Simulation summary

adsorbate-free Mo (110) facet, C atom (in C8H21N2Si; bonded to N and 3 C; one of 2 alike) of reacted SiH2(NHtBu)2 (split into C8H21N2Si (on Mo) and H (on Mo)), adsorbed at an areal density of 0.65/nm²
functional: RPBE ΔSCF on r²SCAN+rVV10 geometries
remark: not checked against measurements; other products may be lower
core-level C 1s binding-energy shift (relative to C bonded to N and 3 C in gaseous SiH2(NHtBu)2, after adding the adsorbate-free surface's work function): -0.57 eV

bare NiAl(110) surface, C atom (bonded to 2 C and O) of intact adsorbed phenol, adsorbed at an areal density of 1.08/nm²
functional: PBEsol ΔSCF on r²SCAN+rVV10 geometries
remark: not checked against measurements
core-level C 1s binding-energy shift (relative to C bonded to O and 2 C in gaseous phenol, after adding the adsorbate-free surface's work function): -0.96 eV

C (space group Fd-3m), Sc on C's site, charge -1, atom: C with 3 C at 1.48 Å and 1 Sc at 1.91 Å, 1.9 Å from the defect
functional: r²SCAN ΔSCF
remark: such values missed their lab check; one k-point can split like atoms by about 0.3 eV
C 1s core-level shift (CLS) referenced to the ideal bulk crystal: -3.59 eV
initial-state contribution to the C 1s core-level shift relative to the perfect crystal: -3.50 eV
final-state contribution to the C 1s core-level shift relative to the perfect crystal: -0.09 eV

(0001) face of ruthenium with 25% of its hcp hollows filled by oxygen in a 2×2 superstructure, C atom (bonded to H, 2 C and Hf; one of 5 alike) of intact adsorbed HfCp(NMe2)3, adsorbed at an areal density of 0.99/nm²
functional: PBEsol ΔSCF on r²SCAN+rVV10 geometries
remark: not checked against measurements
core-level C 1s binding-energy shift (relative to C bonded to H, 2 C and Hf in gaseous HfCp(NMe2)3, after adding the adsorbate-free surface's work function): -0.07 eV

bare β-Si3N4(0001), C atom (bonded to H, 2 C and Hf) of intact adsorbed HfCp(NMe2)3, coverage 0.67 per nm²
functional: PBEsol ΔSCF on r²SCAN+rVV10 geometries
remark: not checked against measurements; the surface is metastable, as it has a lower form; partly dissociated, with a bond stretched by over 18%; at best metastable, as a reacted form is lower; less sure, as electrons probably drifted into a level that the hole pulls down
C 1s core-level shift with respect to C bound to H, 2 C and Hf in gas-phase CpHf(NMe2)3: -0.12 eV

Pt(111), with a quarter layer of O in fcc hollows (2×2), C atom (in CO; bonded to O, and to Pt of the surface) of the adsorbed product of the step Ru(dmbd)(CO)3 → Ru(dmbd)(CO)2* + CO* (dmbd = 2,3-dimethylbutadiene), coverage 0.94 per nm²
functional: RPBE ΔSCF on r²SCAN+rVV10 geometries
remark: not checked against measurements; the program warned about the relaxation's electronic state; the product may have lower forms
C 1s core-level shift (work function of the adsorbate-free surface added) with respect to C bound to O and Ru in gaseous Ru(dmbd)(CO)3: -0.67 eV

bare GaN(10-10), C atom (in C2H5; bonded to 3 H and C; 2.7 Å above the adsorbate-free surface's top heavy atom) of reacted AlEt3 (split into C2H5Al (on Ga and N) and 2 × C2H5 (on Ga)), coverage 1.01 per nm²
functional: r²SCAN ΔSCF on r²SCAN+rVV10 geometries
remark: not checked against measurements; other products may be lower
ΔEB(C 1s) relative to C bound to 3 H and C in the free Al(C2H5)3 molecule: -1.08 eV
initial-state part of the C 1s binding-energy shift relative to C bonded to 3 H and C in gas-phase AlEt3: 0.28 eV
core-hole screening (final-state) term of the C 1s shift relative to C bonded to 3 H and C in gaseous triethylaluminium: -1.36 eV

adsorbate-free Pd (111) facet, C atom (bonded to O and 2 C, and to Pd of the surface; C-O 1.35 Å, C-C 1.43 to 1.52 Å, C-surface Pd 2.16 Å) of intact adsorbed hexafluoroacetylacetone (enol), adsorbed at an areal density of 0.95/nm²
functional: PBEsol ΔSCF on r²SCAN+rVV10 geometries
remark: not checked against measurements
core-level C 1s binding-energy shift (relative to C bonded to O and 2 C in gaseous Hhfac, 1.31, 1.36 and 1.52 Å from its heavy neighbours, after adding the adsorbate-free surface's work function): -2.87 eV

clean m-ZrO2(-111), C atom (in C4H9O; bonded to 3 H and C; one of 3 alike) of reacted tBuOH (split into C4H9O (on Zr) and H (on O)), adsorbed at an areal density of 0.75/nm²
functional: HSE06 ΔSCF on r²SCAN+rVV10 geometries
remark: not checked against measurements; other products may be lower
core-level C 1s binding-energy shift (relative to C bonded to 3 H and C in gaseous tBuOH): -0.86 eV

SiO2 on 4H-SiC(0001) and (000-1), C atom (bonded to 3 Si at 1.85 to 1.86 Å and 1 Sb at 2.16 Å; bonded to the added Sb; 1.4 Å into the 4H-SiC from the interface at the Si face (0001) of 4H-SiC) at a Si dangling bond (backed by three C) with Sb in place of the Si (charge 0; 0.3 Å into the 4H-SiC from the interface at the Si face (0001) of 4H-SiC) in a stack
functional: PBEsol ΔSCF on HSE06 geometries
remark: atoms' shifts narrowly missed their lab check; one small model of the interface
C 1s core-level shift relative to the mean binding energy inside defect-free 4H-SiC: -0.16 eV
C 1s initial-state shift with respect to the average binding energy in the interior of the 4H-SiC without the defect: -0.12 eV
total minus initial-state C 1s core-level shift, both referenced to the mean line inside defect-free 4H-SiC: -0.04 eV

hydroxylated anatase TiO2 (001) facet with 4.7 singly coordinated OH groups per nm², C atom (in C11H19O2Ti; bonded to 3 C and Ti; one of 5 alike) of the adsorbed product of the step O-Ti(C5Me5)(OMe)2* + H2O → O-Ti(C5Me5)(OH)(OMe)* + MeOH (earlier: Ti(C5Me5)(OMe)3 binds at O-H and loses OMe as MeOH), adsorbed at an areal density of 0.78/nm²
functional: r²SCAN ΔSCF on r²SCAN+rVV10 geometries
remark: not checked against measurements; the real surface's full reconstruction is left out; the product may have lower forms
core-level C 1s binding-energy shift (relative to C bonded to 3 C and Ti in gaseous Ti(C5Me5)(OMe)3): 0.79 eV
initial-state part of the C 1s shift (relative to C bonded to 3 C and Ti in gaseous Ti(C5Me5)(OMe)3): 1.64 eV
final-state (screening) part of the C 1s shift (relative to C bonded to 3 C and Ti in gaseous Ti(C5Me5)(OMe)3): -0.85 eV

hydroxylated α-cristobalite SiO2(101) (single silanols, 4.9 OH/nm²), C atom (in C8H20HfN2; bonded to 2 H, N and C; C-N 1.47 Å, C-C 1.53 Å; one of 3 alike) of the adsorbed product of the step O-Hf(NEt2)3* + H → O-Hf(NEt2)2* + HNEt2 (earlier: Hf(NEt2)4 binds at O-H and loses NEt2 as HNEt2), adsorbed at an areal density of 0.61/nm²
functional: r²SCAN ΔSCF on r²SCAN+rVV10 geometries
remark: not checked against measurements; the product may have lower forms
core-level C 1s binding-energy shift (relative to C bonded to 2 H, N and C in gaseous Hf(NEt2)4, a mean over 8 such atoms): -0.18 eV
initial-state part of the C 1s shift (relative to C bonded to 2 H, N and C in gaseous Hf(NEt2)4, a mean over 8 such atoms): 0.31 eV
final-state (screening) part of the C 1s shift (relative to C bonded to 2 H, N and C in gaseous Hf(NEt2)4, a mean over 8 such atoms): -0.49 eV

bare θ-TaN(0001), ending in Ta, C atom (in C4H12NSi; bonded to 3 H and N; one of 2 alike) of reacted SiMe3(NMe2) (split into C4H12NSi (on Ta), CH2 (on Ta) and H (on Ta)), adsorbed at an areal density of 1.12/nm²
functional: r²SCAN ΔSCF on r²SCAN+rVV10 geometries
remark: not checked against measurements; the surface is metastable, as it has a lower form; other products may be lower
core-level C 1s binding-energy shift (relative to C bonded to 3 H and N in gaseous SiMe3(NMe2), after adding the adsorbate-free surface's work function): -0.39 eV
initial-state C 1s CLS (ref.: C bonded to 3 H and N in gas-phase DMATMS, work function Φ of the adsorbate-free surface added): 1.82 eV
screening part of the carbon 1s core-level shift measured from C with 3 H and one N as bonded neighbours in SiMe3(NMe2) vapour (aligned to the vacuum level by adding the adsorbate-free work function): -2.21 eV

hydroxylated monoclinic HfO2 (-111) facet with 2.3 terminal OH and 2.3 μ-OH groups per nm², C atom (in C12H30HfN3; bonded to 2 H, N, C and Hf) of the adsorbed product of the step O-H* + Hf(NEt2)4 → O-Hf(NEt2)3* + HNEt2, adsorbed at an areal density of 0.76/nm²
functional: HSE06 ΔSCF on r²SCAN+rVV10 geometries
remark: not checked against measurements; the product may have lower forms
core-level C 1s binding-energy shift (relative to C bonded to 2 H, N and C in gaseous Hf(NEt2)4, a mean over 8 such atoms): 0.06 eV

Cl/Si0.5Ge0.5(100)-(2×1) with two Cl per dimer, one on each atom, C atom (in C5H5; bonded to H and 2 C; one of 3 alike) of reacted MgCp2 (turned into C10H10ClMg (with Cl from the slab, on Cl and Si)), adsorbed at an areal density of 0.82/nm²
functional: HSE06 ΔSCF on r²SCAN+rVV10 geometries
remark: not checked against measurements; one random arrangement of the alloy; other products may be lower; less sure, as electrons probably drifted into a level that the hole pulls down
C 1s binding energy minus that of C bonded to H, 2 C and Mg in gaseous MgCp2: -0.19 eV

clean C54 TiSi2(001) surface, C atom (bonded to 3 H and N; C-N 1.47 Å; one of 3 alike) of intact adsorbed W(NtBu)2(NMe2)2, adsorbed at an areal density of 0.64/nm²
functional: r²SCAN ΔSCF on r²SCAN+rVV10 geometries
remark: not checked against measurements; the thin slab distorts; the surface is metastable, as it has a lower form; partly dissociated, with a bond stretched by over 18%; a bond of the surface opens
core-level C 1s binding-energy shift (relative to C bonded to 3 H and N in gaseous W(NtBu)2(NMe2)2, after adding the adsorbate-free surface's work function): -1.93 eV
initial-state part of the C 1s shift (relative to C bonded to 3 H and N in gaseous W(NtBu)2(NMe2)2, after adding the adsorbate-free surface's work function): 0.18 eV
final-state (screening) part of the C 1s shift (relative to C bonded to 3 H and N in gaseous W(NtBu)2(NMe2)2, after adding the adsorbate-free surface's work function): -2.11 eV